L12 LuAl$_{3}$ (Pm-3m)
functional: PBEsol
density of states N(E) averaged over approximately E$_{F}$ ± 0.2 eV: 0.321 states/eV per atom
⟨v$_{F}$⟩: 7.480 10⁵ m/s
G$_{Hill}$: 69.77 GPa
Hill-averaged Young's modulus: 164.8 GPa
stiffness matrix element C11: 174.6 GPa
stiffness matrix element C12: 41.73 GPa

fluorite-type PtSn$_{2}$, +1.5% uniaxial strain along [111]
functional: PBEsol
density of states N(E) averaged over approximately E$_{F}$ ± 0.2 eV: 0.349 states/eV per atom
⟨v$_{F}$⟩: 8.733 10⁵ m/s
isotropically averaged Drude plasma energy: 5.890 eV
Drude plasma frequency for light polarized in the basal plane: 5.866 eV
Drude plasma frequency for light polarized along c: 5.936 eV
direction-averaged resistivity scaling figure of merit (ρ$_{0λ}$): 13.72 10⁻¹⁶ Ω m²

HfZrTiN$_{3}$ (I4mm)
functional: r²SCAN+SOC
density of states N(E) averaged over approximately E$_{F}$ ± 0.2 eV: 0.334 states/eV per atom

B32 LiAl, at 5 GPa
functional: r2SCAN
density of states N(E) averaged over approximately E$_{F}$ ± 0.2 eV: 0.127 states/eV per atom
isotropically averaged Drude plasma energy: 2.531 eV
direction-averaged resistivity scaling figure of merit (ρ$_{0λ}$): 40.35 10⁻¹⁶ Ω m²

B2 RuAl, -3% biaxial strain in the (001) plane, other dimensions held
functional: PBE
density of states N(E) averaged over approximately E$_{F}$ ± 0.2 eV: 0.733 states/eV per atom
⟨v$_{F}$⟩: 5.880 10⁵ m/s
isotropically averaged Drude plasma energy: 8.087 eV
Drude plasma frequency for light polarized in the basal plane: 8.082 eV
Drude plasma frequency for light polarized along c: 8.098 eV
direction-averaged resistivity scaling figure of merit (ρ$_{0λ}$): 5.424 10⁻¹⁶ Ω m²

YGa$_{2}$ (P6/mmm), +3.6% biaxial strain in the (0001) plane
functional: AM05
density of states N(E) averaged over approximately E$_{F}$ ± 0.2 eV: 0.414 states/eV per atom
⟨v$_{F}$⟩: 6.563 10⁵ m/s
average in-plane stress (tensile positive): 2.043 GPa

Cu$_{2}$MoRu (P4/mmm), on the lattice of Ti2MoRu
functional: r2SCAN
density of states N(E) averaged over approximately E$_{F}$ ± 0.2 eV: 0.999 states/eV per atom
⟨v$_{F}$⟩: 3.453 10⁵ m/s
isotropically averaged Drude plasma energy: 5.321 eV
Drude plasma frequency for light polarized in the basal plane: 5.638 eV
Drude plasma frequency for light polarized along c: 4.622 eV
direction-averaged resistivity scaling figure of merit (ρ$_{0λ}$): 7.582 10⁻¹⁶ Ω m²

Rh
functional: WC+SOC
density of states N(E) averaged over approximately E$_{F}$ ± 0.2 eV: 1.276 states/eV per atom
⟨v$_{F}$⟩: 6.068 10⁵ m/s

Hf2TiCN2 (P-3m1), on the lattice of Hf2ZrCN2
functional: r2SCAN
density of states N(E) averaged over approximately E$_{F}$ ± 0.2 eV: 0.366 states/eV per atom
isotropically averaged Drude plasma energy: 5.501 eV
Drude plasma frequency for light polarized in the basal plane: 5.663 eV
Drude plasma frequency for light polarized along c: 5.161 eV
direction-averaged resistivity scaling figure of merit (ρ$_{0λ}$): 10.23 10⁻¹⁶ Ω m²
resistivity–mean free path product in the basal plane: 9.345 10⁻¹⁶ Ω m²

Cu3Au-type Pt$_{3}$Sn, at 12 GPa
functional: PBEsol
density of states N(E) averaged over approximately E$_{F}$ ± 0.2 eV: 0.295 states/eV per atom
⟨v$_{F}$⟩: 3.261 10⁵ m/s
G$_{Hill}$: 86.18 GPa
Hill-averaged Young's modulus: 235.5 GPa
stiffness matrix element C11: 382.9 GPa
stiffness matrix element C12: 249.2 GPa

L12 NbRh$_{3}$
functional: revPBE
density of states N(E) averaged over approximately E$_{F}$ ± 0.2 eV: 0.618 states/eV per atom
⟨v$_{F}$⟩: 4.955 10⁵ m/s
G$_{Hill}$: 142.6 GPa
Hill-averaged Young's modulus: 359.0 GPa
stiffness matrix element C11: 387.1 GPa
stiffness matrix element C12: 177.8 GPa

CuAl2-type CuIn$_{2}$
functional: PBEsol
density of states N(E) averaged over approximately E$_{F}$ ± 0.2 eV: 0.362 states/eV per atom
isotropically averaged Drude plasma energy: 9.013 eV
Drude plasma frequency for light polarized in the basal plane: 8.905 eV
Drude plasma frequency for light polarized along c: 9.226 eV
direction-averaged resistivity scaling figure of merit (ρ$_{0λ}$): 8.135 10⁻¹⁶ Ω m²
resistivity–mean free path product in the basal plane: 8.518 10⁻¹⁶ Ω m²

ScSe (P6$_{3}$/mmc)
functional: PBEsol
density of states N(E) averaged over approximately E$_{F}$ ± 0.2 eV: 0.673 states/eV per atom
⟨v$_{F}$⟩: 3.726 10⁵ m/s
G$_{Hill}$: 54.50 GPa
Hill-averaged Young's modulus: 136.2 GPa
stiffness matrix element C11: 138.7 GPa
stiffness matrix element C12: 47.28 GPa

hexagonal WC, at 5 GPa
functional: PBEsol
density of states N(E) averaged over approximately E$_{F}$ ± 0.2 eV: 0.145 states/eV per atom
isotropically averaged Drude plasma energy: 3.366 eV
Drude plasma frequency for light polarized in the basal plane: 3.404 eV
Drude plasma frequency for light polarized along c: 3.290 eV
direction-averaged resistivity scaling figure of merit (ρ$_{0λ}$): 24.39 10⁻¹⁶ Ω m²
resistivity–mean free path product in the basal plane: 23.13 10⁻¹⁶ Ω m²

Hf$_{2}$Ge (I4/mcm), +0.75% biaxial strain in the (001) plane
functional: PBEsol
density of states N(E) averaged over approximately E$_{F}$ ± 0.2 eV: 0.396 states/eV per atom
isotropically averaged Drude plasma energy: 3.738 eV
Drude plasma frequency for light polarized in the basal plane: 2.808 eV
Drude plasma frequency for light polarized along c: 5.114 eV
direction-averaged resistivity scaling figure of merit (ρ$_{0λ}$): 18.08 10⁻¹⁶ Ω m²
resistivity–mean free path product in the basal plane: 29.10 10⁻¹⁶ Ω m²

Al2AsP (R-3m)
functional: PBEsol
density of states N(E) averaged over approximately E$_{F}$ ± 0.2 eV: 0.314 states/eV per atom
⟨v$_{F}$⟩: 7.214 10⁵ m/s
G$_{Hill}$: 49.08 GPa
Hill-averaged Young's modulus: 126.2 GPa
stiffness matrix element C11: 161.3 GPa
stiffness matrix element C12: 63.84 GPa